DFT results

Q: What does HSE06@PBE give for trigonal Sn2SSe3 in P-3m1, no. 164 (-0.5% biaxial strain parallel to (0001)) (remark: doubtful: the k-points may have missed a band edge, or a crossing of bands)?
A: The computed band gap is 1.3 eV.

Q: What does r2SCAN meta-GGA give for hexagonal GaNbC2 in P63mc, no. 186?
A: The V/N is 14 Å3/atom.

Task: estimate the DFT-LDA result for hexagonal In2NP in P-6m2, no. 187.
Answer: mean Fermi velocity ⟨v_F⟩ 2.318 10⁵ m/s

Task: estimate the DFT (PBEsol) result for a 2D form of PdTaNbS6 (uniaxial ε = +1.5% along the shortest lattice translation).
Answer: work function φ 5.8 eV